{"compound": "gas-phase reaction SiMe3Cl + HF → SiMe3F + HCl", "method": "r2SCAN-D4//PBE0-D3(BJ)", "reaction enthalpy at 298 K [kJ/mol]": -41.3}
{"compound": "the gas-phase abstraction Ni(tmeda)Cl2 + H → Ni(CH3N(CH3)CH2CHN(CH3)CH3)Cl2 + H2", "system": "tmeda: tetramethylethylenediamine", "method": "r2SCAN-D4//ωB97X-D3(BJ)", "remark": "the same calculation in ωB97M-V missed its lab check on transition metals' reaction enthalpies; spin-contaminated", "enthalpy of reaction at 298 K [kJ/mol]": -101.1}
{"compound": "gas-phase reaction SiMeCl3 + HF → SiFCl3 + CH4", "method": "r2SCAN-D4//PBE0-D3(BJ)", "reaction enthalpy at 298 K [kJ/mol]": -126.1}
{"compound": "the gas-phase reaction Pt(PF3)4 → Pt(PF3)3 + PF3", "method": "CCSD(T)//PBE0-D3(BJ)", "remark": "not checked against measurements", "reaction enthalpy at 298 K [kJ/mol]": 111.8}
{"compound": "the gas-phase reaction CH3N(CH3)CH2CHNCH3 → HN(CH3)2 + CH3NCCH2", "method": "optB88-vdW//PBE0-D3(BJ)", "remark": "not checked against measurements", "reaction enthalpy at 298 K [kJ/mol]": 83.7}
{"compound": "gas-phase ligand exchange between RuF5 and SiH2Cl2 to form RuHF4 and SiHCl2F", "method": "ωB97M-V//ωB97X-D3(BJ)", "remark": "not checked against measurements", "enthalpy of reaction at 298 K [kJ/mol]": -238.9, "ΔG_r at 1 bar and 100 °C [kJ/mol]": -241.3, "ΔG_r at 1 bar and 200 °C [kJ/mol]": -241.9, "ΔG_r at 1 bar and 300 °C [kJ/mol]": -242.5, "ΔG_r at 1 bar and 400 °C [kJ/mol]": -243.1}
{"compound": "gas-phase reaction TaBr5 + NH3 → TaBr4(NH2) + HBr", "method": "PBE0-D3(BJ)", "remark": "not checked against measurements", "reaction enthalpy at 298 K [kJ/mol]": 21.5, "ΔrS(298 K, 1 bar) [J/(mol K)]": 4}
{"compound": "the gas-phase reaction MoH6 + NH3 → MoH5(NH2) + H2", "method": "PBE0-D3(BJ)", "remark": "not checked against measurements", "reaction enthalpy at 298 K [kJ/mol]": -85.2, "ΔrS(298 K, 1 bar) [J/(mol K)]": -20}
{"compound": "the gas-phase reaction CH3C(O)NCH2 → CH2CO + CH2NH", "method": "rev-vdW-DF2//PBE0-D3(BJ)", "remark": "not checked against measurements", "reaction enthalpy at 298 K [kJ/mol]": 115.6}
{"compound": "gas-phase reaction Ru(EtCp)Me(CO)2 + H2 → Ru(EtCp)H(CO)2 + CH4", "method": "r2SCAN-D4//PBE0-D3(BJ)", "remark": "not checked against measurements", "reaction enthalpy at 298 K [kJ/mol]": -83.2}
{"compound": "gas-phase reaction RuO4 + Si(CH3)(OSiH3)3 → RuO3(OSi(OSiH3)3)(CH3)", "system": "second reactant: a molecular model of a methyl; surface modeled: a low-k organosilicate", "method": "ωB97M-V//ωB97X-D3(BJ)", "remark": "not checked against measurements; a species has a lower, rearranged form", "enthalpy of reaction at 298 K [kJ/mol]": -29.6, "ΔG_r at 1 bar and 100 °C [kJ/mol]": 33.6, "ΔG_r at 1 bar and 200 °C [kJ/mol]": 50.9, "ΔG_r at 1 bar and 300 °C [kJ/mol]": 68.1, "ΔG_r at 1 bar and 400 °C [kJ/mol]": 85.1}
{"compound": "the gas-phase oxidative addition Pt(CH3)2 + H2O → PtH(CH3)2(OH)", "method": "CCSD(T)//ωB97X-D3(BJ)", "remark": "the same calculation in ωB97M-V missed its lab check on transition metals' reaction enthalpies", "enthalpy of reaction at 298 K [kJ/mol]": -0.9}